Simulation summary

Q: What does DFT-r2SCAN give for Fe1 In2 Ir2 Ni1 Ti2 (P-4m2, no. 115)?
A: The largest local spin moment inside an integration sphere is 2.45 Bohr magnetons.

Task: estimate the DFT-r2SCAN result for VPd9Sb2 (P4/mmm).
Answer: largest local spin moment inside an integration sphere 1.91 Bohr magnetons

Q: What does r²SCAN+rVV10 give for MnZrSnSe3 (Cmcm)?
A: The largest local spin moment inside an integration sphere is 3.63 Bohr magnetons.

Q: What does r²SCAN+U give for F5 K2 Mo1 (C2/c, no. 15)?
A: The largest local spin moment inside an integration sphere is 1.73 Bohr magnetons, the average spin splitting in the highest 1 eV of occupied states is 0.003 eV, the average spin splitting within 1 eV above the conduction band minimum is 0.008 eV and the stabilization energy of the best altermagnetic state over the best competing magnetic state is 0.0 meV per magnetic atom.

Task: estimate the r²SCAN+U result for O4 Sc1 V1 Zn1 (C2/m, no. 12).
Answer: largest local spin moment inside an integration sphere 1.51 Bohr magnetons and stabilization energy of the best altermagnetic state over the best competing magnetic state -9.5 meV per magnetic atom

Q: What does DFT-r2SCAN give for MoIrSi (Pnma)?
A: The largest local spin moment inside an integration sphere is 0.61 Bohr magnetons, the average spin splitting in the highest 1 eV of occupied states is 0.060 eV, the average spin splitting within 1 eV above the conduction band minimum is 0.044 eV, the largest transport spin polarization is 13 % and the stabilization energy of the best altermagnetic state over the best competing magnetic state is 2.6 meV per magnetic atom.

Q: What does DFT-r2SCAN give for Cu2 Mn1 S2 Se2 Sn1 (C2, no. 5)?
A: The largest local spin moment inside an integration sphere is 4.17 Bohr magnetons.

Task: estimate the DFT-r2SCAN result for CoNiCuGa (F-43m).
Answer: largest local spin moment inside an integration sphere 1.51 Bohr magnetons

Q: What does DFT-r2SCAN give for Ba2 F8 Ru1 (C2/m, no. 12)?
A: The largest local spin moment inside an integration sphere is 1.14 Bohr magnetons.

Task: estimate the DFT-r2SCAN result for MnGa6 (P21/m).
Answer: largest local spin moment inside an integration sphere 2.87 Bohr magnetons

Task: estimate the r²SCAN+rVV10 result for CsGdS4 (P4/nbm).
Answer: largest local spin moment inside an integration sphere 6.99 Bohr magnetons

Q: What does DFT-r2SCAN give for Hf1 Pd9 V2 (P4/mmm, no. 123)?
A: The largest local spin moment inside an integration sphere is 1.87 Bohr magnetons.